Computed values

r²SCAN+SOC predicts that TiBi4(001) (C2/c) (6.8 Å film) (remark: doubtful: it includes the strain energy of another functional's geometry) has a surface energy of 0.17 J/m².

vdW-DF2 predicts that CdHg2SSe2(100) (Cmc21) (19.2 Å film) (remark: doubtful: it includes the strain energy of another functional's geometry) has a surface energy of 0.19 J/m².

PET-MAD-S 1.6 (machine-learned potential) gives Zr5Zn(110) (P4/mmm) (6.7 Å film) a surface energy of 1.69 J/m².

r²SCAN gives the (010) surface of Ca7Pd2Au2 (Imm2) (15.2 Å film) a surface energy of 0.75 J/m².

HSE06 predicts that the (110) surface of Zr8N2O3 (C2/m) (5.5 Å film) (remark: doubtful: it includes the strain energy of another functional's geometry) has a surface energy of 1.99 J/m².

r²SCAN predicts that the (010) surface of VNiGe (P21/m) (10.1 Å film) has a surface energy of 2.12 J/m².

PBEsol gives YNiIn(10-10) (P-62m) (12.7 Å film) a surface energy of 1.55 J/m².

MACE-MPA-0 (machine-learned potential) gives TaVMoC2(11-20) (R3m) (9.1 Å film) a surface energy of 2.83 J/m².

HISS predicts that BaLa2Pt(11-20) (R-3m) (10.6 Å film) (remark: doubtful: it includes the strain energy of another functional's geometry) has a surface energy of 0.66 J/m².

r²SCAN gives the (11-20) surface of Cd3HgS2Se2 (R3m) (8.4 Å film) a surface energy of 0.33 J/m².

r²SCAN+rVV10 gives the (010) surface of V2CuGa (P21/m) (6.2 Å film) a surface energy of 2.39 J/m².

vdW-DF3-opt1 predicts that RhSn2(311) (Fm-3m) (11.4 Å film) (remark: doubtful: it includes the strain energy of another functional's geometry) has a surface energy of 1.21 J/m².

PBEsol gives SnGeTe3(010) (Ima2) (18.9 Å film) a surface energy of 0.18 J/m².

r²SCAN predicts that HgBiAs(11-20) (R3m) (6.0 Å film) (remark: doubtful: it includes the strain energy of another functional's geometry) has a surface energy of 0.26 J/m².

PET-MAD-S 1.6 (machine-learned potential) gives Fr2KAlCl6(110) (Fm-3m) (15.0 Å film) a surface energy of 0.23 J/m².

PBEsol predicts that Y2IrNi(110) (Fm-3m) (4.8 Å film) has a surface energy of 1.19 J/m².

HSE12s predicts that SbTeSe(100) (C2/m) (18.8 Å film) (remark: doubtful: it includes the strain energy of another functional's geometry) has a surface energy of 0.33 J/m².

HISS gives ZrS2(100) (P21/m) (4.8 Å film) (remark: doubtful: it includes the strain energy of another functional's geometry) a surface energy of 0.17 J/m².

r²SCAN gives La5Cu4Zn(110) (P4/mmm) (10.2 Å film) a surface energy of 0.80 J/m².

MACE-MPA-0 (machine-learned potential) predicts that InAu2Sb(100) (Pmmn) (4.4 Å film) has a surface energy of 0.43 J/m².

optB88-vdW predicts that Ti2TaRu3(010) (Cmmm) (19.5 Å film) (remark: doubtful: it includes the strain energy of another functional's geometry) has a surface energy of 2.51 J/m².

PBEsol gives the (010) surface of Ga2O3 (Pbcn) (7.5 Å film) a surface energy of 1.59 J/m².

HSE06 predicts that TiNb2Ge6(001) (C222) (13.5 Å film) (remark: doubtful: it includes the strain energy of another functional's geometry) has a surface energy of 2.13 J/m².

HSE06 gives MgNbZn2(110) (P4/mmm) (8.3 Å film) (remark: doubtful: it includes the strain energy of another functional's geometry) a surface energy of 1.37 J/m².

r²SCAN+SOC predicts that ordered In0.5Ga0.25Al0.25Te(100) (I-42m) (8.3 Å film) (remark: doubtful: it includes the strain energy of another functional's geometry) has a surface energy of 0.16 J/m².

PBEsol gives CoNiCu2(11-20) (R3m) (6.2 Å film) a surface energy of 2.34 J/m².

HSE06 predicts that Mg2BiN(11-20) (R-3m) (6.6 Å film) (remark: doubtful: it includes the strain energy of another functional's geometry) has a surface energy of 1.19 J/m².

PBEsol predicts that TlAsF6(11-20) (R-3) (7.6 Å film) has a surface energy of 0.06 J/m².

LDA predicts that the (001) surface of Sc2SbSe (Pmmn) (13.8 Å film) (remark: doubtful: it includes the strain energy of another functional's geometry) has a surface energy of 1.14 J/m².

PBEsol gives CsSrBiBr6(11-20) (P312) (3.8 Å film) a surface energy of 0.18 J/m².

WC gives Lu2Cu2In(100) (P4/mbm) (10.9 Å film) (remark: doubtful: it includes the strain energy of another functional's geometry) a surface energy of 1.51 J/m².

r²SCAN predicts that Ca3Ag2Zn(100) (Cmmm) (5.1 Å film) (remark: doubtful: it includes the strain energy of another functional's geometry) has a surface energy of 0.63 J/m².